Computed values

## Pd1 Pt1 Se3 Te1(010) slab in Pc, 6.0 Å film
rev-vdW-DF2 results
density of states within about 0.2 eV of the Fermi energy: 0.413 states/eV per atom

## LiRaAgAs2 in I-4m2, (100) surface, 9.2 Å film
MVS results
VBM depth below vacuum: 2.79 eV

## Ni3 Sr2(101̄0) slab in P3̄m1, 3.5 Å film
PBEsol results
density of states within about 0.2 eV of the Fermi energy: 1.084 states/eV per atom
spin polarisation in the vicinity of the Fermi level: -32.23 %
largest local magnetic moment (spin contribution): 0.453 μ_B

## Au6CuAl2 in Fmmm
EAM (force field) results
remark: doubtful: it relaxed to a cell whose proportions differ from the given one's by over 8%
bulk modulus K: 138 GPa